DFT results

reaction Mo((CH3)3CN)2(CH3)Cl* → Mo((CH3)3CN)2Cl* + CH3* on Mo(110) by harmonic transition-state theory on optB88-vdW//rev-vdW-DF2 (remark: the same calculation in rev-vdW-DF2 missed its lab check on barriers; a ligand is bound by another atom than usual; further bonds break past the saddle) -> log10 k<sub>f</sub>(200 °C) in s⁻¹ 11.2, log10 k<sub>f</sub>(300 °C) in s⁻¹ 11.5, log10 k<sub>f</sub>(400 °C) in s⁻¹ 11.7
reaction Ru(C2H5)Cp(CO)2* → Ru(C2H5)Cp(CO)* + CO* on Ru(0001) by harmonic transition-state theory on optB88-vdW//rev-vdW-DF2 (remark: the same calculation in rev-vdW-DF2 missed its lab check on barriers) -> log10 k<sub>f</sub>(200 °C) in s⁻¹ 13.0, log10 k<sub>f</sub>(300 °C) in s⁻¹ 13.1, log10 k<sub>f</sub>(400 °C) in s⁻¹ 13.1, log10 of the backward rate constant in site⁻¹ s⁻¹ at 300 °C and unit coverages 6.4, log10 γ at 300 °C, γ = reaction probability per gas-surface collision 0.0
CH<sub>2</sub>CH(CH<sub>2</sub>)OH* → CH<sub>2</sub>C(CH<sub>2</sub>)OH* + H* on Ir(111) by harmonic transition-state theory on r2SCAN+rVV10//rev-vdW-DF2 (remark: the same calculation in rev-vdW-DF2 missed its lab check on barriers) -> log10 k<sub>f</sub>(200 °C) in s⁻¹ 8.3, log10 k<sub>f</sub>(300 °C) in s⁻¹ 9.2, log10 k<sub>f</sub>(400 °C) in s⁻¹ 9.9, log10 of the backward rate constant in site⁻¹ s⁻¹ at 300 °C and unit coverages 5.0
SiHF* → SiF* + H* on Rh(211) by harmonic transition-state theory on RPBE//rev-vdW-DF2 -> log10 k<sub>f</sub>(200 °C) in s⁻¹ 10.8, log10 k<sub>f</sub>(300 °C) in s⁻¹ 11.2, log10 k<sub>f</sub>(400 °C) in s⁻¹ 11.4, log10 of the backward rate constant in site⁻¹ s⁻¹ at 300 °C and unit coverages 0.3